1. trigonal Hf$_{2}$ZrTiN$_{4}$ (space group P3m1), $\mathrm{S_{N}}$ (next to 6 Hf), 1 in 16: rev-vdW-DF2 electronic DOS in a window of about ±0.4 eV centered on the Fermi energy 0.312 states/eV per atom
2. (100)-oriented triclinic CdGe$_{2}$O$_{5}$ surface (space group P$\bar{1}$), 9.7 Å film: HSEsol (remark: doubtful: it includes the strain energy of another functional's geometry) surface energy 1.19 J/m2
3. orthorhombic Co$_{5}$B$_{2}$Si (space group Fmmm), $\mathrm{Pt_{Co}}$ (3-fold site), 1 in 20: DFT (PBEsol) energy of substitution 0.51 eV
4. trigonal In$_{2}$Al$_{2}$PAs$_{3}$ (space group P3m1), $\mathrm{As_{In}}$[0] (site 2 of 2), 32-atom cell, from the pure elements: BLYP (remark: doubtful: it includes the strain energy of another functional's geometry) E$_{f}$ 1.36 eV
5. MgYAu4Zn2, (11-20) film, about 9 Å thick, with Ag for the outermost Au: DFT (PBEsol) mean nearest-neighbor separation 2.700 Å, z$_{max}$ − z$_{min}$ of the atomic positions 7.022 Å, nearest-neighbor distance between a substituted site and the rest of the film 2.667 Å
6. Hg2Mg2BeSe3Te2 (space group Cm): DFT (PBEsol) cell volume per atom 27.4 Å³/atom
7. Sr3Al2Hf3O12 (space group R3), neutral O interstitial, 40-atom cell, from the pure elements: MS-PBEl (remark: doubtful: it includes the strain energy of another functional's geometry) E$_{f}$ 0.14 eV
8. HfZrO (space group Cmmm): hybrid DFT (HSE06) calculated band gap 0.00 eV
9. (100)-oriented monoclinic Ge$_{5}$Si surface (space group P2$_{1}$), 11.8 Å film, hydrogen-capped: GAM electron affinity χ 3.63 eV
10. MgV2Cl6 (space group C2/m): r2SCAN+D3(BJ) (remark: not the ground state; doubtful) effective mass of electrons 1.95 mₑ
11. triclinic KAuBr$_{6}$ (space group P$\bar{1}$), $\mathrm{V_{Br}}$[0] (3-fold site), 32-atom cell, from the pure elements: DFT (PBEsol) E$_{f}$ 1.46 eV
12. (010)-oriented orthorhombic Mg$_{4}$La$_{2}$PtCu surface (space group Amm2), 8.7 Å film: mBEEF (remark: doubtful: it includes the strain energy of another functional's geometry) surface energy 0.95 J/m2